compound, space group, case, functional, "near-Fermi-level density of states (DOS, window half-width ≈ 0.2 eV) [states/eV per atom]"
vanadium tungsten nitride VW4N5, P-6m2, -2.25% (0001) biaxial strain, DFT (PBEsol), 0.442